Computed values

Within HSE06 ΔSCF on r²SCAN+rVV10 geometries, a Zn atom (in C2H5Zn; bonded to C, and to 2 O of the surface) of reacted ZnEt2 (split into C2H5Zn (on O) and C2H5 (on In)) on bare, unpassivated amorphous InGaZnO4 (θ = 0.86 nm⁻²) (remark: its lab check passed, but had no case like this; one small patch, and a learned potential made the glass; other products may be lower) is found to have a ΔE_B(Zn 2p3/2) relative to the substrate line of -0.04 eV.
Within HSE06 ΔSCF on r²SCAN+rVV10 geometries, a surface Zn atom (bonded to 3 O, and to Cl of the adsorbate; level with the adsorbate-free surface's top heavy atom; one of 2 alike) beside the adsorbed product of the step MoO2Cl2 → MoO2Cl* + Cl* on bare wurtzite ZnO(10-10) (coverage 0.75 per nm²) (remark: its lab check passed, but had no case like this; the product may have lower forms) is found to have a ΔE_B(Zn 2p3/2) relative to the substrate line of 0.91 eV.